Calculated properties

Calculations on PtPd2NiSi4 [Pm, monoclinic] (under uniaxial strain of -1% in the [100] direction) with DFT (PBEsol) yield a longest distance from Pd to its first shell of neighbours of 2.847 Å and a mean transverse strain of 0.310 %. With DFT (PBEsol), we obtain for Pd2GeSi [P2_1, monoclinic] ((100) plane strained biaxially by +1.5%) a longest distance from Pd to its first shell of neighbours of 3.255 Å and a strain normal to the (100) plane of -1.590 %. With DFT (PBE), we obtain for PdNiSi2 [P2_1/m, monoclinic] ((001) plane strained biaxially by -1%) a longest distance from Pd to its first shell of neighbours of 2.884 Å and a strain normal to the (001) plane of 1.050 %. With DFT (PBEsol), we obtain for PdAg3Cu2Sn2 [Pm, monoclinic] ((100) plane strained biaxially by +0.5%) a longest distance from Pd to its first shell of neighbours of 3.046 Å and a strain normal to the (100) plane of -0.579 %. With DFT (LDA), we obtain for PdPtNi2O4 [C2/m, monoclinic] ((100) plane strained biaxially by +1.2%) a longest distance from Pd to its first shell of neighbours of 1.964 Å and a strain normal to the (100) plane of -0.752 %. With DFT (PBEsol), we obtain for MnFePd3Ni3 [Pmm2, orthorhombic] (under uniaxial strain of +0.8% in the [001] direction) a longest distance from Pd to its first shell of neighbours of 2.664 Å and a mean transverse strain of -0.300 %. Calculations on CoPd3Ni2 [C2/m] (-3% uniaxial strain along [001]) with DFT (LDA) yield a longest distance from Pd to its first shell of neighbours of 2.669 Å and a mean transverse strain of 1.050 %. Calculations on NiPd3Ge4 [Pm, monoclinic] ((001) plane strained biaxially by +2.4%) with DFT (PBEsol) yield a longest distance from Pd to its first shell of neighbours of 2.999 Å and a strain normal to the (001) plane of -2.741 %. With DFT (PBEsol), we obtain for PdP2 [C2/c] (+1% biaxial strain in the (001) plane) a longest distance from Pd to its first shell of neighbours of 2.341 Å and a strain normal to the (001) plane of -0.962 %. With DFT (PBE), we obtain for PdNiGe2 [Pmn2_1, orthorhombic] a longest distance from Pd to its first shell of neighbours of 2.953 Å. Calculations on PbPdS2 [Imma, orthorhombic] with DFT (r2SCAN) yield a longest distance from Pd to its first shell of neighbours of 2.341 Å. Calculations on Ni2PdIn3 [Cmmm, orthorhombic] ((001) plane strained biaxially by +1%) with DFT (r2SCAN) yield a longest distance from Pd to its first shell of neighbours of 2.754 Å and a strain normal to the (001) plane of -0.617 %. With DFT (r2SCAN), we obtain for Rb2Pd3Se4 [Fddd, orthorhombic] (under uniaxial strain of -0.5% in the [010] direction) a longest distance from Pd to its first shell of neighbours of 2.479 Å.